DFT results

Within r2SCAN meta-GGA, CaZnSi (P6_3/mmc, no. 194) is found to have a V/N of 21.0 Å^3/atom.
HfTi3Mo2C4N2 (C2) was studied in MACE-MPA-0 (machine-learned potential), where its V/N equals 10.5 Å^3/atom.
Within AM05, Ca6SnSiO2 (Fm-3m, no. 225) is found to have a V/N of 21.2 Å^3/atom.
CsRbK4Br6 (C2/m, no. 12) was studied in r2SCAN meta-GGA, where its V/N equals 38.9 Å^3/atom.
Within PET-OMAD-S (machine-learned potential), Sr2Mg2SiSn (P2_1/m, no. 11) is found to have a V/N of 27.2 Å^3/atom.
NaCa2NTe (C2/m, no. 12) was studied in HSE06 hybrid DFT, where its V/N equals 22.3 Å^3/atom.
ScAlSe3 (Cmc2_1, no. 36) was studied in r2SCAN+D3(BJ), where its V/N equals 23.5 Å^3/atom.
MnAsSe4 (P-1, no. 2) was studied in r2SCAN+rVV10, where its V/N equals 22.3 Å^3/atom.
Within DFT (PBEsol), HfTi2GeO8 (Cmmm, no. 65) is found to have a V/N of 10.6 Å^3/atom.
Within r2SCAN+SOC, Ti2Pd2In (P4/mbm, no. 127) is found to have a V/N of 16.9 Å^3/atom.
Within HSE06 hybrid DFT, Al2NP (P1, no. 1) is found to have a V/N of 14.6 Å^3/atom.
Al2SSe2 (Cm) was studied in r2SCAN meta-GGA, where its V/N equals 24.3 Å^3/atom.